Crystal & Space group & Functional & Result \\
\hline
TiNiH3 & Cmcm & DFT-r2SCAN & degree of current spin polarization (negative when minority-spin dominated) 0.00 %; lowest plasma frequency ωp along any direction 3.24 eV; maximum directional plasma frequency ωp,max 3.78 eV; product of bulk resistivity and electron mean free path 13.4 10⁻¹⁶ Ω m²; ρ0λ along the optimal transport axis 12.6 10⁻¹⁶ Ω m²; ρ × λ (worst-case axis) 14.7 10⁻¹⁶ Ω m² \\
ε-Cu3Sn & #59 & DFT-r2SCAN & degree of current spin polarization (negative when minority-spin dominated) 0.00 %; lowest plasma frequency ωp along any direction 7.19 eV; maximum directional plasma frequency ωp,max 7.70 eV; product of bulk resistivity and electron mean free path 9.9 10⁻¹⁶ Ω m²; ρ0λ along the optimal transport axis 9.5 10⁻¹⁶ Ω m²; ρ × λ (worst-case axis) 10.6 10⁻¹⁶ Ω m² \\
Lu2SbSe & #166 & r2SCAN+rVV10 & degree of current spin polarization (negative when minority-spin dominated) 0.00 %; Fermi velocity (RMS average) 7.33 10⁵ m/s; lowest plasma frequency ωp along any direction 4.39 eV; product of bulk resistivity and electron mean free path 18.4 10⁻¹⁶ Ω m²; ρ0λ along the optimal transport axis 18.0 10⁻¹⁶ Ω m²; ρ × λ (worst-case axis) 19.0 10⁻¹⁶ Ω m² \\
HgTl3 & #221 & DFT-r2SCAN & degree of current spin polarization (negative when minority-spin dominated) 0.00 %; lowest plasma frequency ωp along any direction 8.71 eV; maximum directional plasma frequency ωp,max 8.71 eV; product of bulk resistivity and electron mean free path 8.1 10⁻¹⁶ Ω m²; ρ0λ along the optimal transport axis 8.1 10⁻¹⁶ Ω m²; ρ × λ (worst-case axis) 8.1 10⁻¹⁶ Ω m² \\
TaNbN2 & #187 & DFT-r2SCAN & degree of current spin polarization (negative when minority-spin dominated) 0.00 %; lowest plasma frequency ωp along any direction 0.89 eV; maximum directional plasma frequency ωp,max 1.17 eV; product of bulk resistivity and electron mean free path 172.5 10⁻¹⁶ Ω m²; ρ0λ along the optimal transport axis 147.9 10⁻¹⁶ Ω m²; ρ × λ (worst-case axis) 258.5 10⁻¹⁶ Ω m² \\
GeBrCl2 & C2/c & r2SCAN+rVV10 & degree of current spin polarization (negative when minority-spin dominated) 0.00 %; Fermi velocity (RMS average) 2.88 10⁵ m/s; lowest plasma frequency ωp along any direction 1.70 eV; product of bulk resistivity and electron mean free path 34.2 10⁻¹⁶ Ω m²; ρ0λ along the optimal transport axis 24.6 10⁻¹⁶ Ω m²; ρ × λ (worst-case axis) 57.3 10⁻¹⁶ Ω m² \\
MoON & #59 & DFT-r2SCAN & degree of current spin polarization (negative when minority-spin dominated) 0.00 %; lowest plasma frequency ωp along any direction 0.43 eV; maximum directional plasma frequency ωp,max 6.91 eV; product of bulk resistivity and electron mean free path 14.6 10⁻¹⁶ Ω m²; ρ0λ along the optimal transport axis 5.8 10⁻¹⁶ Ω m²; ρ × λ (worst-case axis) 888.1 10⁻¹⁶ Ω m² \\
Mg2HfB6 & #191 & DFT-r2SCAN & degree of current spin polarization (negative when minority-spin dominated) 0.00 % \\